Computed values

We ran r²SCAN on r²SCAN+rVV10 geometries on a surface Ni atom (bonded to 6 Al and 3 Ni, and to C of the adsorbate; level with the adsorbate-free surface's top heavy atom; one of 2 alike) beside intact adsorbed CF on bare NiAl(110) surface (at a coverage of 1.08/nm²) (remark: at best metastable, as a reacted form is lower) and found that its Bader charge of Ni (ground state) is -1.15 e and its Bader charge of Ni (with the core hole, counting its charge) is -0.55 e.